First-principles data

transition-state theory on r2SCAN+rVV10 run on AlN(0001) with every outermost Al atom capped, 75% by NH₂ and 25% by NH₃, reaction NH2* + Hacac → acac* + NH3 (Hacac = acetylacetone (enol)), at a gas pressure of 10 Pa, in a 1.00 nm² simulation cell (remark: this method missed its lab check on sticking probabilities; an upper limit; from a constrained structure, not a true saddle; the polar slab has an unscreened field; with estimated vibrations) finished: log10 of the prefactor of the reaction from the adsorbed state in s⁻¹ (250 °C) = 12.9, log10 of the rate constant of the reaction from the adsorbed state in s⁻¹ (250 °C) = -24.3
transition-state theory on r2SCAN+rVV10 run on bare Mo(110), reaction MoCl5 → MoCl4* + Cl* at a full inhibitor layer of butylamine (bound by BuNH2 → C4H10N* + ½ H2; 5.9 per nm²), less one molecule per cell,, 1.54 nm² cell, gas at 10 Pa (remark: not checked against measurements; from a constrained structure, not a true saddle; the adsorbed precursor is ionized, so this holds only at about one per cell; the rate leaves out the wait in a deeper state, so may be far too fast; the top may be a constrained point on the way into the layer; with estimated vibrations) finished: log10 of the prefactor of the reaction from the adsorbed state in s⁻¹ (400 °C) = 12.2, log10 of the rate constant of the reaction from the adsorbed state in s⁻¹ (400 °C) = 7.9
transition-state theory on r2SCAN+rVV10 run on Cl/Si(100)-(2×1) at one Cl per dimer atom, reaction SiH3Cl → SiH3* + Cl* (opening one of the surface's Si-Si bonds), at a gas pressure of 10 Pa, in a 1.18 nm² simulation cell (remark: this method missed its lab check on sticking probabilities; with estimated vibrations) finished: log10 of the prefactor of the reaction from the adsorbed state in s⁻¹ (250 °C) = 11.1, log10 of the rate constant of the reaction from the adsorbed state in s⁻¹ (250 °C) = -17.0
transition-state theory on r2SCAN+rVV10 run on methylated amorphous SiO₂ with 2.8 Si-CH₃/nm² and 1.4 OH/nm² (model of SiOCH), reaction AsH3 → AsH2* + H* (with the H going to the surface's O, opening one of the surface's Si-O bonds), at a gas pressure of 10 Pa, in a 1.45 nm² simulation cell (remark: this method missed its lab check on sticking probabilities; a lower path may exist; one patch of a glass that a learned potential made; the slab may have a lower form; with estimated vibrations) finished: log10 of the prefactor of the reaction from the adsorbed state in s⁻¹ (250 °C) = 11.0, log10 of the rate constant of the reaction from the adsorbed state in s⁻¹ (250 °C) = -14.3
transition-state theory on r2SCAN+rVV10 run on clean W(110) surface, reaction Mo(NtBu)2(NMe2)2 → Mo(NtBu)2(NMe2)* + NMe2* (Mo(NtBu)2(NMe2)2 = bis(tert-butylimido)bis(dimethylamido)molybdenum) at a full inhibitor layer of pyridine (bound by pyridine → C5H4N* + ½ H2; 4.7 per nm²), at a gas pressure of 10 Pa, in a 1.48 nm² simulation cell (remark: not checked against measurements; a structure isn't fully relaxed; from a constrained structure, not a true saddle; with estimated vibrations) finished: log10 of the prefactor of the reaction from the adsorbed state in s⁻¹ (250 °C) = 9.3, log10 of the rate constant of the reaction from the adsorbed state in s⁻¹ (250 °C) = -59.5
transition-state theory on r2SCAN+rVV10 run on amorphous HfO₂ film surface with an areal OH density of 6.7/nm², reaction [C2H3O2]* + Hf(OtBu)4 → OtBu* + [C2H3O2]Hf(OtBu)3* (Hf(OtBu)4 = tetrakis(tert-butoxo)hafnium) at a full inhibitor layer of acetic acid (bound by AcOH + OH* → C2H3O2* + H2O; 6.7 per nm²), less one molecule per cell,, at a gas pressure of 10 Pa, in a 1.19 nm² simulation cell (remark: not checked against measurements; crowded by its periodic images; from a constrained structure, not a true saddle; one patch of a glass that a learned potential made; other bonds change too; with estimated vibrations) finished: log10 of the prefactor of the reaction from the adsorbed state in s⁻¹ (250 °C) = 13.1, log10 of the rate constant of the reaction from the adsorbed state in s⁻¹ (250 °C) = -4.6
transition-state theory on r2SCAN+rVV10 run on clean TiN(100), reaction [C2H5O]* + Ru(EtCp)(dmpd) → dmpd* + [C2H5O]Ru(EtCp) (Ru(EtCp)(dmpd) = (2,4-dimethylpentadienyl)(ethylcyclopentadienyl)ruthenium) at a full inhibitor layer of ethanol (bound by EtOH → C2H5O* + ½ H2; 6.7 per nm²), at a gas pressure of 10 Pa, in a 1.78 nm² simulation cell (remark: not checked against measurements; from a constrained structure, not a true saddle; its electronic state is in doubt; with estimated vibrations) finished: log10 of the prefactor of the reaction from the adsorbed state in s⁻¹ (250 °C) = 13.6, log10 of the rate constant of the reaction from the adsorbed state in s⁻¹ (250 °C) = -46.7
transition-state theory on r2SCAN+rVV10 run on H-terminated Si₀.₅Ge₀.₅(100)-(2×1) (one H per dimer atom), reaction Ge-H* + SiH2Cl2 → Ge-SiH2Cl* + HCl, at a gas pressure of 10 Pa, in a 1.22 nm² simulation cell (remark: this method missed its lab check on sticking probabilities; one random arrangement of the alloy; with estimated vibrations) finished: log10 of the prefactor of the reaction from the adsorbed state in s⁻¹ (250 °C) = 12.3, log10 of the rate constant of the reaction from the adsorbed state in s⁻¹ (250 °C) = -3.6
transition-state theory on r2SCAN+rVV10 run on hydroxylated m-ZrO₂(-111) with 4.5 × 10¹⁴ bridging OH/cm², reaction O-[C3H9Si]* + MoO2Cl2 → O-MoO2Cl* + [C3H9Si]Cl at a full inhibitor layer of (dimethylamino)trimethylsilane (bound by SiMe3(NMe2) + H* → SiC3H9* + C2H7N; 3.0 per nm²), less one molecule per cell,, at a gas pressure of 10 Pa, in a 1.33 nm² simulation cell (remark: not checked against measurements; with estimated vibrations) finished: log10 of the prefactor of the reaction from the adsorbed state in s⁻¹ (400 °C) = 13.2, log10 of the rate constant of the reaction from the adsorbed state in s⁻¹ (400 °C) = 3.0
transition-state theory on r2SCAN+rVV10 run on clean Ru(0001) surface, reaction [C4H9S]* + Hf(NO3)4 → NO3* + [C4H9S]Hf(NO3)3 at a full inhibitor layer of butanethiol (bound by BuSH → C4H9S* + ½ H2; 5.7 per nm²), less one molecule per cell,, at a gas pressure of 10 Pa, in a 1.57 nm² simulation cell (remark: not checked against measurements; from a constrained structure, not a true saddle; the adsorbed precursor is ionized, so this holds only at about one per cell; the top may be a constrained point on the way into the layer; with estimated vibrations) finished: log10 of the prefactor of the reaction from the adsorbed state in s⁻¹ (250 °C) = 12.1, log10 of the rate constant of the reaction from the adsorbed state in s⁻¹ (250 °C) = 2.8
transition-state theory on r2SCAN+rVV10 run on clean Cu(111) surface, reaction [C5H4N]* + Ru(tmm)(CO)3 → [C5H4N]Ru(tmm)(CO)2* + CO (Ru(tmm)(CO)3 = tricarbonyl(trimethylenemethane)ruthenium) at a full inhibitor layer of pyridine (bound by pyridine → C5H4N* + ½ H2; 4.7 per nm²), less one molecule per cell,, at a gas pressure of 10 Pa, in a 1.48 nm² simulation cell (remark: not checked against measurements; from a constrained structure, not a true saddle; with estimated vibrations) finished: log10 of the prefactor of the reaction from the adsorbed state in s⁻¹ (250 °C) = 13.0, log10 of the rate constant of the reaction from the adsorbed state in s⁻¹ (250 °C) = -17.4
transition-state theory on r2SCAN+rVV10 run on amorphous Al₂O₃ film surface with an areal OH density of 7.2/nm², reaction MoCl5 → MoCl4* + Cl* at a full inhibitor layer of dichlorodimethylsilane (bound by SiMe2Cl2 + H* → SiC2H6Cl* + HCl; 3.6 per nm²), less one molecule per cell,, at a gas pressure of 10 Pa, in a 1.11 nm² simulation cell (remark: not checked against measurements; one patch of a glass that a learned potential made; the slab has a lower form; with estimated vibrations) finished: log10 of the prefactor of the reaction from the adsorbed state in s⁻¹ (400 °C) = 10.3, log10 of the rate constant of the reaction from the adsorbed state in s⁻¹ (400 °C) = 0.9
transition-state theory on r2SCAN+rVV10 run on a-Si₃N₄ with 4.3 NH₂/nm² and 4.3 NH/nm², reaction N-H* + HfCl4 → N-HfCl3* + HCl at a full inhibitor layer of 1,2-ethanedithiol (bound by ethanedithiol + NH2* → C2H5S2* + NH3; 3.4 per nm²), less one molecule per cell,, at a gas pressure of 10 Pa, in a 1.16 nm² simulation cell (remark: not checked against measurements; a lower path may exist; an unconfirmed saddle; its edge-sharing tetrahedra may be unusually reactive; one patch of a glass that a learned potential made; the reference layer relaxed to a lower form; the slab has a lower form; with estimated vibrations) finished: log10 of the prefactor of the reaction from the adsorbed state in s⁻¹ (250 °C) = 11.7, log10 of the rate constant of the reaction from the adsorbed state in s⁻¹ (250 °C) = -3.2
transition-state theory on r2SCAN+rVV10 run on model native oxide of W: a-WO₃, 4.1 OH nm⁻², reaction MoCl5 → MoCl4* + Cl* at a full inhibitor layer of bis(dimethylamino)dimethylsilane (bound by SiMe2(NMe2)2 + 2 H* → SiC4H13N* + C2H7N; 2.0 per nm²), at a gas pressure of 10 Pa, in a 1.46 nm² simulation cell (remark: not checked against measurements; from a constrained structure, not a true saddle; one patch of a glass that a learned potential made; the reference layer relaxed to a lower form; with estimated vibrations) finished: log10 of the prefactor of the reaction from the adsorbed state in s⁻¹ (400 °C) = 12.5, log10 of the rate constant of the reaction from the adsorbed state in s⁻¹ (400 °C) = 10.1
transition-state theory on r2SCAN+rVV10 run on clean Co(0001) surface, reaction [C5H7O2]* + Hf(NMe2)4 → NMe2* + [C5H7O2]Hf(NMe2)3* (Hf(NMe2)4 = tetrakis(dimethylamido)hafnium) at a full inhibitor layer of acetylacetone (enol) (bound by Hacac → C5H7O2* + ½ H2; 2.7 per nm²), less one molecule per cell,, at a gas pressure of 10 Pa, in a 1.47 nm² simulation cell (remark: not checked against measurements; from a constrained structure, not a true saddle; with estimated vibrations) finished: log10 of the prefactor of the reaction from the adsorbed state in s⁻¹ (250 °C) = 13.1, log10 of the rate constant of the reaction from the adsorbed state in s⁻¹ (250 °C) = 7.6
transition-state theory on r2SCAN+rVV10 run on amorphous TiO₂ film surface with an areal OH density of 4.1/nm², reaction O-H* + MoCl5 → O-MoCl4* + HCl at a full inhibitor layer of butylphosphonic acid (bound by BuPO3H2 + OH* → PC4H10O3* + H2O; 3.4 per nm²), less one molecule per cell,, at a gas pressure of 10 Pa, in a 1.46 nm² simulation cell (remark: not checked against measurements; from a constrained structure, not a true saddle; one patch of a glass that a learned potential made; the reference layer relaxed to a lower form; with estimated vibrations) finished: log10 of the prefactor of the reaction from the adsorbed state in s⁻¹ (400 °C) = 13.2, log10 of the rate constant of the reaction from the adsorbed state in s⁻¹ (400 °C) = -0.4
transition-state theory on r2SCAN+rVV10 run on wurtzite CoO(0001) with 5.7 bridging OH per nm² (a model of native cobalt oxide), reaction [C5H7O2]* + Hf(NMe2)4 → NMe2* + [C5H7O2]Hf(NMe2)3* (Hf(NMe2)4 = tetrakis(dimethylamido)hafnium) at a full inhibitor layer of acetylacetone (enol) (bound by Hacac + OH* → C5H7O2* + H2O; 2.8 per nm²), at a gas pressure of 10 Pa, in a 1.40 nm² simulation cell (remark: not checked against measurements; a higher saddle may lie on the way; an unconfirmed saddle; other bonds change too; with estimated vibrations) finished: log10 of the prefactor of the reaction from the adsorbed state in s⁻¹ (250 °C) = 9.9, log10 of the rate constant of the reaction from the adsorbed state in s⁻¹ (250 °C) = -20.4
transition-state theory on r2SCAN+rVV10 run on model native oxide of Cu: Cu₂O(100), bridging OH coverage 5.6 per nm², reaction Si(nPr)(OMe)3 → Si(nPr)(OMe)2* + OMe* (Si(nPr)(OMe)3 = trimethoxy(propyl)silane), at a gas pressure of 10 Pa, in a 1.43 nm² simulation cell (remark: this method missed its lab check on sticking probabilities; a lower path may exist; with estimated vibrations) finished: log10 of the prefactor of the reaction from the adsorbed state in s⁻¹ (250 °C) = 10.7, log10 of the rate constant of the reaction from the adsorbed state in s⁻¹ (250 °C) = 0.8
transition-state theory on r2SCAN+rVV10 run on amorphous Ta2O5 with 4.7 OH per nm², reaction O-H* + Hf(NMe2)4 → O-Hf(NMe2)3* + HNMe2 (Hf(NMe2)4 = tetrakis(dimethylamido)hafnium) at a full inhibitor layer of bis(dimethylamino)dimethylsilane (bound by SiMe2(NMe2)2 + H* → SiC4H12N* + C2H7N; 3.1 per nm²), 1.27 nm² cell, gas at 10 Pa (remark: not checked against measurements; from a constrained structure, not a true saddle; one patch of a glass that a learned potential made; the slab has a lower form; with estimated vibrations) finished: log10 of the prefactor of the reaction from the adsorbed state in s⁻¹ (250 °C) = 8.5
transition-state theory on r2SCAN+rVV10 run on bare C54 TiSi₂(001) surface, reaction Ru(acac)2(CO)2 → Ru(acac)2(CO)* + CO* (with further changes of bonds; Ru(acac)2(CO)2 = bis(acetylacetonato)dicarbonylruthenium), at a gas pressure of 10 Pa, in a 1.57 nm² simulation cell (remark: this method missed its lab check on sticking probabilities; a lower path may exist; a lower, reacted state exists; includes a rearrangement of the surface; the adsorbed molecule has a nearly broken bond; the slab has a lower form; with estimated vibrations) finished: log10 of the prefactor of the reaction from the adsorbed state in s⁻¹ (250 °C) = 14.9, log10 of the rate constant of the reaction from the adsorbed state in s⁻¹ (250 °C) = -8.7
transition-state theory on r2SCAN+rVV10 run on OH-terminated a-MoO₃ (4.1 OH/nm²) as a model for molybdenum native oxide, reaction C3H9Si* + H2 → C3H10Si + H* at a full inhibitor layer of (dimethylamino)trimethylsilane (bound by SiMe3(NMe2) + H* → SiC3H9* + C2H7N; 2.7 per nm²), at a gas pressure of 10 Pa, in a 1.46 nm² simulation cell (remark: this method missed its lab check on layers' densities and losses; one patch of a glass that a learned potential made; with estimated vibrations) finished: log10 of the prefactor of the reaction from the adsorbed state in s⁻¹ (250 °C) = 11.2, log10 of the rate constant of the reaction from the adsorbed state in s⁻¹ (250 °C) = -11.5